Calculated properties

Compound; Symmetry; Case; Theory; Remark; Result
VTe3; Cmcm; -; r²SCAN+rVV10; -; states at Fermi level with spin-orbit coupling 0.40 per eV per atom
Cu2Cd0.625Zn0.375GeS4; Pmn2_1; random mixed crystal; DFT-r2SCAN; -; volume 19.3 Å³ per atom
monoclinic hafnium(IV) oxide; -; C_{O}–La_{Hf}; DFT-r2SCAN; "the host may rearrange around C_O–La_Hf(+5); C_O–La_Hf(+5) may not be converged; the host may rearrange around C_O(+6); C_O(+6) may not be converged"; binding energy (positive if they attract) (C_O(+6) + La_Hf(-1) → C_O–La_Hf(+5)) 2.04 eV
fcc platinum; -; dilute S impurity; DFT-r2SCAN; it replaces Pt; "heat of solution from its element 1.70 eV; heat of solution at saturation 2.79 eV; change of volume 0.0 Å³ per solute atom; strongest binding with a neighbouring vacancy 1.31 eV"